First-principles data

formula & symmetry & method & result \\
\hline
Cs4ScNp3S8 & R-3m, #166 & r2SCAN+rVV10 & Sc local moment 0.06 μ_B; Np local moment 3.63 μ_B \\
Sr4As2N & I4/mmm, #139 & r2SCAN+rVV10 & N local moment 0.49 μ_B \\
Hf2MoSb & P4/mmm, #123 & r2SCAN & Hf local moment 0.07 μ_B \\
Pu2MnSi2 & C2/m, #12 & r2SCAN & Mn local moment -3.62 μ_B \\
CaScGe & P4/nmm, #129 & r2SCAN & Ca local moment 0.08 μ_B; Sc local moment 0.47 μ_B; Ge local moment -0.04 μ_B \\
Sc8FeGa2 & C2/m, #12 & r2SCAN & Fe local moment -1.00 μ_B; Ga local moment -0.07 μ_B \\
Li6FeO4 & P42/nmc, #137 & r2SCAN+U & Fe local moment 3.29 μ_B; O local moment 0.06 μ_B \\
W2Fe3Ir4 & C2/m & r2SCAN & W local moment -0.25 μ_B \\